Computed values

C dangling bond with three Si back bonds near the interface of SiO₂ on 4H-SiC{0001} polar faces, 0.8 Å into the 4H-SiC from interface 2, the C face, (000-1), of 4H-SiC against SiO2, total charge 0, reaction: C• + HF → C-F + H / LC-ωPBE (remark: one path at one site in one model; not checked against measurements) / Ea (forward) 2.85 eV / reverse barrier 1.35 eV / energy change of the reaction (products minus reactants) 1.49 eV
SiO₂/Si(001) (model 2), Si dangling bond (backed by three Si, a centre of the Pb family) near the interface, 1.2 Å into the Si from interface 2, total charge 0, reaction: Si• + H2 → Si-H + H / r²SCAN+rVV10 (remark: one path at one site in one model; the released atom ends up bonded, not free; the same calculation in HSE06 missed its lab check) / Ea (forward) 0.45 eV / reverse barrier 0.53 eV / energy change of the reaction (products minus reactants) -0.08 eV